Computed values

When Cl on O's site next to N on O's site in monoclinic ZrO2 (space group P21/c) (charge -1, spin 1/2, on the O site with 4 Zr at a mean 2.21 Å and the O site with 3 Zr at a mean 2.09 Å, about C1 symmetry, nucleus: Zr with 7 O at 2.06 to 2.28 Å, 3.11 Å from the atom with the most spin) is calculated with PBEsol on HSE06 geometries (remark: hardly checked against measurements for such a metal; much of the isotropic part may be the PAW potential's error; the isotropic part is numerically unsure by about 3 MHz; the orbital term is left out, and may be large; the isotropic part lacks core polarization), the isotropic hyperfine parameter a for zirconium-91 is 20.2 MHz.